Compound	Space group	Case	Method	Result
Sn2SbSe	R-3m	-	G0W0@r2SCAN	excited-electron lifetime at 2 eV from one-shot GW 13.5 fs; G₀W₀ IMFP for 2 eV electrons 15.3 nm; G₀W₀ IMFP for 5 eV electrons 2.4 nm; inelastic lifetime τ of 2 eV holes in the G0W0 approximation 6.0 fs; hole IMFP at 2 eV (G0W0) 4.7 nm
orthorhombic Sn5Sb6	Cmmm, orthorhombic	start: r²SCAN	G0W0@r2SCAN	excited-electron lifetime at 2 eV from one-shot GW 11.2 fs; G₀W₀ IMFP for 2 eV electrons 13.2 nm; inelastic lifetime τ of 2 eV holes in the G0W0 approximation 7.4 fs; hole IMFP at 2 eV (G0W0) 6.9 nm; G₀W₀ IMFP for 5 eV electrons 3.1 nm
rhombohedral Sn2AsS	R-3m, rhombohedral	start: r²SCAN	G0W0@r2SCAN	excited-electron lifetime at 2 eV from one-shot GW 13.2 fs; G₀W₀ IMFP for 2 eV electrons 11.0 nm; inelastic lifetime τ of 2 eV holes in the G0W0 approximation 6.8 fs; hole IMFP at 2 eV (G0W0) 4.9 nm; G₀W₀ IMFP for 5 eV electrons 2.2 nm
TaMo	Imma	-	G0W0@r2SCAN	excited-electron lifetime at 2 eV from one-shot GW 15.8 fs; G₀W₀ IMFP for 2 eV electrons 9.3 nm; G₀W₀ IMFP for 5 eV electrons 1.0 nm; inelastic lifetime τ of 2 eV holes in the G0W0 approximation 6.4 fs; hole IMFP at 2 eV (G0W0) 2.2 nm
monoclinic V5TaC3	C2/m, monoclinic	-	G0W0@r2SCAN	excited-electron lifetime at 2 eV from one-shot GW 3.5 fs; G₀W₀ IMFP for 2 eV electrons 0.5 nm; G₀W₀ IMFP for 5 eV electrons 0.2 nm; inelastic lifetime τ of 2 eV holes in the G0W0 approximation 5.4 fs; hole IMFP at 2 eV (G0W0) 0.8 nm
orthorhombic SnP	Cmcm, orthorhombic	-	G0W0@r2SCAN	excited-electron lifetime at 2 eV from one-shot GW 12.2 fs; G₀W₀ IMFP for 2 eV electrons 9.4 nm; G₀W₀ IMFP for 5 eV electrons 2.3 nm; inelastic lifetime τ of 2 eV holes in the G0W0 approximation 7.3 fs; hole IMFP at 2 eV (G0W0) 5.9 nm
tetragonal Au3Sc	I4/mmm, tetragonal	-	G0W0@r2SCAN	excited-electron lifetime at 2 eV from one-shot GW 5.1 fs; G₀W₀ IMFP for 2 eV electrons 1.2 nm; G₀W₀ IMFP for 5 eV electrons 0.6 nm; inelastic lifetime τ of 2 eV holes in the G0W0 approximation 9.2 fs; hole IMFP at 2 eV (G0W0) 5.7 nm
orthorhombic InAu3Ag3	Imm2, orthorhombic	start: r²SCAN	G0W0@r2SCAN	excited-electron lifetime at 2 eV from one-shot GW 16.7 fs; G₀W₀ IMFP for 2 eV electrons 19.8 nm; inelastic lifetime τ of 2 eV holes in the G0W0 approximation 17.4 fs; hole IMFP at 2 eV (G0W0) 13.1 nm; G₀W₀ IMFP for 5 eV electrons 3.7 nm